DFT results

TlBiVCl<sub>6</sub> (P-31c, #163) by r2SCAN+U+rVV10 → ⟨V<sub>Bader</sub>⟩(Tl) 32.7 Å^3, ⟨V<sub>Bader</sub>⟩(Bi) 20.5 Å^3, ⟨V<sub>Bader</sub>⟩(V) 11.5 Å^3, ⟨V<sub>Bader</sub>⟩(Cl) 32.7 Å^3
Zn<sub>2</sub>MnWN<sub>4</sub> (I-42m, #121) by r2SCAN → ⟨V<sub>Bader</sub>⟩(Zn) 10.6 Å^3, ⟨V<sub>Bader</sub>⟩(Mn) 11.3 Å^3, ⟨V<sub>Bader</sub>⟩(W) 11.7 Å^3, ⟨V<sub>Bader</sub>⟩(N) 13.7 Å^3
Ni(NO<sub>3</sub>)<sub>2</sub>·6H<sub>2</sub>O (P-1, #2) by r2SCAN+U+rVV10 → ⟨V<sub>Bader</sub>⟩(N) 5.5 Å^3, ⟨V<sub>Bader</sub>⟩(H) 1.7 Å^3, ⟨V<sub>Bader</sub>⟩(Ni) 8.9 Å^3, ⟨V<sub>Bader</sub>⟩(O) 15.0 Å^3
CaAu4In (Cmcm) by r2SCAN → ⟨V<sub>Bader</sub>⟩(Ca) 13.1 Å^3, ⟨V<sub>Bader</sub>⟩(Au) 23.1 Å^3, ⟨V<sub>Bader</sub>⟩(In) 19.8 Å^3
Cs<sub>2</sub>NaC<sub>6</sub>N<sub>9</sub> (P6<sub>3</sub>/m, #176) by r2SCAN → ⟨V<sub>Bader</sub>⟩(Cs) 37.2 Å^3, ⟨V<sub>Bader</sub>⟩(Na) 8.5 Å^3, ⟨V<sub>Bader</sub>⟩(C) 7.4 Å^3, ⟨V<sub>Bader</sub>⟩(N) 20.3 Å^3
Rb<sub>3</sub>Sc<sub>2</sub>CrS<sub>6</sub> (C2/m, #12) by r2SCAN → ⟨V<sub>Bader</sub>⟩(Rb) 25.6 Å^3, ⟨V<sub>Bader</sub>⟩(Sc) 10.3 Å^3, ⟨V<sub>Bader</sub>⟩(Cr) 10.4 Å^3, ⟨V<sub>Bader</sub>⟩(S) 28.9 Å^3
Pt<sub>7</sub>Zn (Fm-3m, #225) by r2SCAN → ⟨V<sub>Bader</sub>⟩(Pt) 15.8 Å^3, ⟨V<sub>Bader</sub>⟩(Zn) 9.9 Å^3
K<sub>3</sub>Au<sub>5</sub>In (Imma, #74) by r2SCAN → ⟨V<sub>Bader</sub>⟩(K) 20.6 Å^3, ⟨V<sub>Bader</sub>⟩(Au) 28.1 Å^3, ⟨V<sub>Bader</sub>⟩(In) 31.4 Å^3
zircon-type EuCrO<sub>4</sub> by r2SCAN → ⟨V<sub>Bader</sub>⟩(Eu) 15.7 Å^3, ⟨V<sub>Bader</sub>⟩(Cr) 7.3 Å^3, ⟨V<sub>Bader</sub>⟩(O) 15.6 Å^3
La<sub>3</sub>RhO<sub>6</sub> (R-3, #148) by r2SCAN → ⟨V<sub>Bader</sub>⟩(La) 18.8 Å^3, ⟨V<sub>Bader</sub>⟩(Rh) 13.1 Å^3, ⟨V<sub>Bader</sub>⟩(O) 14.2 Å^3
Rb5AuO2Se (P4/mmm) by r2SCAN+rVV10 → ⟨V<sub>Bader</sub>⟩(Rb) 28.4 Å^3, ⟨V<sub>Bader</sub>⟩(Au) 39.0 Å^3, ⟨V<sub>Bader</sub>⟩(O) 15.8 Å^3, ⟨V<sub>Bader</sub>⟩(Se) 52.4 Å^3
CHCl<sub>3</sub> (chloroform) (Pnma, #62) by r2SCAN+rVV10 → ⟨V<sub>Bader</sub>⟩(C) 7.2 Å^3, ⟨V<sub>Bader</sub>⟩(H) 5.0 Å^3, ⟨V<sub>Bader</sub>⟩(Cl) 28.1 Å^3
Y<sub>5</sub>Ga<sub>2</sub>Sb<sub>2</sub> (Cmce, #64) by r2SCAN+rVV10 → ⟨V<sub>Bader</sub>⟩(Y) 17.7 Å^3, ⟨V<sub>Bader</sub>⟩(Ga) 32.8 Å^3, ⟨V<sub>Bader</sub>⟩(Sb) 42.2 Å^3
Cs<sub>3</sub>Tl<sub>3</sub>VI<sub>8</sub> (R-3m, #166) by r2SCAN+U+rVV10 → ⟨V<sub>Bader</sub>⟩(Cs) 40.3 Å^3, ⟨V<sub>Bader</sub>⟩(Tl) 35.1 Å^3, ⟨V<sub>Bader</sub>⟩(V) 14.3 Å^3, ⟨V<sub>Bader</sub>⟩(I) 52.1 Å^3
C<sub>14</sub>H<sub>13</sub>Cl<sub>2</sub>NO<sub>4</sub> (P-1, #2) by r2SCAN+rVV10 → ⟨V<sub>Bader</sub>⟩(C) 9.1 Å^3, ⟨V<sub>Bader</sub>⟩(H) 5.8 Å^3, ⟨V<sub>Bader</sub>⟩(O) 15.7 Å^3, ⟨V<sub>Bader</sub>⟩(N) 12.9 Å^3, ⟨V<sub>Bader</sub>⟩(Cl) 29.5 Å^3
BaCa<sub>3</sub>Zn<sub>4</sub> (P4/mmm, #123) by r2SCAN → ⟨V<sub>Bader</sub>⟩(Ba) 29.1 Å^3, ⟨V<sub>Bader</sub>⟩(Ca) 16.2 Å^3, ⟨V<sub>Bader</sub>⟩(Zn) 34.3 Å^3
C<sub>13</sub>H<sub>10</sub>Cl<sub>2</sub>N<sub>2</sub>PtS (P-1, #2) by r2SCAN+rVV10 → ⟨V<sub>Bader</sub>⟩(N) 11.3 Å^3, ⟨V<sub>Bader</sub>⟩(H) 6.5 Å^3, ⟨V<sub>Bader</sub>⟩(Pt) 23.3 Å^3, ⟨V<sub>Bader</sub>⟩(C) 10.1 Å^3, ⟨V<sub>Bader</sub>⟩(S) 19.3 Å^3, ⟨V<sub>Bader</sub>⟩(Cl) 31.4 Å^3
KSm<sub>2</sub>Sb<sub>3</sub>Se<sub>8</sub> (Pnma, #62) by r2SCAN+rVV10 → ⟨V<sub>Bader</sub>⟩(K) 20.3 Å^3, ⟨V<sub>Bader</sub>⟩(Sm) 18.4 Å^3, ⟨V<sub>Bader</sub>⟩(Sb) 23.3 Å^3, ⟨V<sub>Bader</sub>⟩(Se) 31.6 Å^3
Pd5Bi2 (C2/m) by r2SCAN → ⟨V<sub>Bader</sub>⟩(Pd) 17.1 Å^3, ⟨V<sub>Bader</sub>⟩(Bi) 20.5 Å^3
Sr<sub>5</sub>CaS<sub>6</sub> (C2/m, #12) by r2SCAN+rVV10 → ⟨V<sub>Bader</sub>⟩(Sr) 18.6 Å^3, ⟨V<sub>Bader</sub>⟩(Ca) 14.0 Å^3, ⟨V<sub>Bader</sub>⟩(S) 35.1 Å^3
Nb5MoRu2 (I4/mmm) by r2SCAN → ⟨V<sub>Bader</sub>⟩(Nb) 14.8 Å^3, ⟨V<sub>Bader</sub>⟩(Mo) 17.9 Å^3, ⟨V<sub>Bader</sub>⟩(Ru) 19.8 Å^3
Cd(BF<sub>4</sub>)Br (C2/m, #12) by r2SCAN+rVV10 → ⟨V<sub>Bader</sub>⟩(Cd) 16.6 Å^3, ⟨V<sub>Bader</sub>⟩(B) 1.0 Å^3, ⟨V<sub>Bader</sub>⟩(Br) 35.7 Å^3, ⟨V<sub>Bader</sub>⟩(F) 14.7 Å^3
rock-salt plutonium monoantimonide by r2SCAN+rVV10 → ⟨V<sub>Bader</sub>⟩(Pu) 23.9 Å^3, ⟨V<sub>Bader</sub>⟩(Sb) 39.3 Å^3
CuIn<sub>3</sub>As<sub>2</sub>Se<sub>2</sub> (P-4m2, #115) by r2SCAN+rVV10 → ⟨V<sub>Bader</sub>⟩(Cu) 15.8 Å^3, ⟨V<sub>Bader</sub>⟩(In) 22.5 Å^3, ⟨V<sub>Bader</sub>⟩(As) 32.2 Å^3, ⟨V<sub>Bader</sub>⟩(Se) 30.7 Å^3
C<sub>3</sub>H<sub>9</sub>HgI<sub>3</sub>S (P2<sub>1</sub>/c, #14) by r2SCAN+rVV10 → ⟨V<sub>Bader</sub>⟩(Hg) 26.6 Å^3, ⟨V<sub>Bader</sub>⟩(C) 11.1 Å^3, ⟨V<sub>Bader</sub>⟩(H) 6.4 Å^3, ⟨V<sub>Bader</sub>⟩(S) 18.9 Å^3, ⟨V<sub>Bader</sub>⟩(I) 49.7 Å^3
LaRuAsN (P4/nmm, #129) by r2SCAN → ⟨V<sub>Bader</sub>⟩(La) 20.8 Å^3, ⟨V<sub>Bader</sub>⟩(Ru) 17.3 Å^3, ⟨V<sub>Bader</sub>⟩(As) 14.7 Å^3, ⟨V<sub>Bader</sub>⟩(N) 16.4 Å^3
Zr<sub>4</sub>Ti<sub>3</sub> (P6<sub>3</sub>/m, #176) by r2SCAN → ⟨V<sub>Bader</sub>⟩(Zr) 23.1 Å^3, ⟨V<sub>Bader</sub>⟩(Ti) 17.8 Å^3
Ca<sub>2</sub>MgIr<sub>4</sub>Sn<sub>3</sub> (P-4m2, #115) by r2SCAN → ⟨V<sub>Bader</sub>⟩(Ca) 14.2 Å^3, ⟨V<sub>Bader</sub>⟩(Mg) 6.0 Å^3, ⟨V<sub>Bader</sub>⟩(Ir) 28.2 Å^3, ⟨V<sub>Bader</sub>⟩(Sn) 20.6 Å^3
AlS (aluminum monosulfide) (Pnnm, #58) by r2SCAN → ⟨V<sub>Bader</sub>⟩(Al) 8.7 Å^3, ⟨V<sub>Bader</sub>⟩(S) 34.0 Å^3
PdAu<sub>5</sub>Sn<sub>8</sub> (I-4, #82) by r2SCAN → ⟨V<sub>Bader</sub>⟩(Pd) 21.1 Å^3, ⟨V<sub>Bader</sub>⟩(Au) 25.1 Å^3, ⟨V<sub>Bader</sub>⟩(Sn) 21.9 Å^3
RuIrGaSi (F-43m) by r2SCAN → ⟨V<sub>Bader</sub>⟩(Ru) 15.1 Å^3, ⟨V<sub>Bader</sub>⟩(Ir) 17.9 Å^3, ⟨V<sub>Bader</sub>⟩(Ga) 9.6 Å^3, ⟨V<sub>Bader</sub>⟩(Si) 9.8 Å^3
Pa(HPO<sub>3</sub>)<sub>2</sub> (P-3m1, #164) by r2SCAN+rVV10 → ⟨V<sub>Bader</sub>⟩(Pa) 18.2 Å^3, ⟨V<sub>Bader</sub>⟩(H) 10.0 Å^3, ⟨V<sub>Bader</sub>⟩(P) 3.6 Å^3, ⟨V<sub>Bader</sub>⟩(O) 17.5 Å^3